{"formula": "CHCCHCHC(ads) on Pt(111)", "xc": "rev-vdW-DF2", "shortest bond from adsorbate C to surface Pt [Å]": 2.00, "longest C-C bond length within the adsorbate [Å]": 1.43, "longest C-H bond length within the adsorbate [Å]": 1.10}